DFT results

RPBE run on W2MoO9 (Cmmm, no. 65), pressure: 10 GPa finished: V/N = 14.7 Å^3/atom
PBE run on SnSiO4 (F-43m, no. 216) finished: electron effective mass = 0.46 m₀